V3P (vanadium phosphide) [Pm-3n] / SevenNet-0 (machine-learned potential) (remark: without LO-TO splitting) / highest optical phonon frequency at Γ: 247 cm-1
CsSrH2F [P4/mmm], (001) in-plane biaxial strain of +3%, no out-of-plane cell relaxation / DFT-PBEsol (remark: without LO-TO splitting) / highest optical phonon frequency at Γ: 924 cm-1
Cu2TeI6 [R-3] / PET-OMat-S+D3(BJ) (machine-learned potential) (remark: without LO-TO splitting) / highest optical phonon frequency at Γ: 181 cm-1
CaNiF6 (calcium nickel fluoride) [R-3], uniaxial [1-100] strain of +1.5% / DFT-PBEsol (remark: without LO-TO splitting) / highest optical phonon frequency at Γ: 624 cm-1
ordered Hf0.5Ti0.5Zn [Fm-3m] / DFT-HSE06 (remark: without LO-TO splitting) / highest optical phonon frequency at Γ: 219 cm-1
ordered GaP0.8Sb0.2 [Imm2], (100)-plane biaxial strain: +0.5% / DFT-PBEsol (remark: without LO-TO splitting) / highest optical phonon frequency at Γ: 370 cm-1
SnZn3Se3Te [R3m] / DFT-PBEsol (remark: without LO-TO splitting) / highest optical phonon frequency at Γ: 220 cm-1
Fr2BaSrF6 [Fm-3m], +2% biaxial strain in the (111) plane, other dimensions held / DFT-PBEsol (remark: without LO-TO splitting) / highest optical phonon frequency at Γ: 400 cm-1